EAM (force field) gives L10 NiCu (space group P4/mmm, #123) ((001)-plane biaxial strain: -1.6%) an E(ε) − E(0) of 3.664 meV per atom and a ⟨σ_∥⟩ (tension positive) of -3.312 GPa.